Simulation summary

With DFT (r2SCAN), we obtain for H at the asymmetric 61.9° grain boundary (1 -5 5)/(-7 -1 1) (Σ17) in fluorite CoSi2 (lowest-energy configuration from the search, coverage 3.96 nm⁻²) (remark: not checked against measurements; may depend on the cell's size) a mean segregation energy per solute atom (segregated state minus most stable site in bulk CoSi₂) of -0.67 eV.